compound; symmetry; functional; density of states within about 0.2 eV of the Fermi level [states/eV per atom]; spin polarisation near the Fermi level [%]; largest spin moment on one atom [μB]
VTiO4; Cmmm; PBE; 0.484; 99.97; 0.786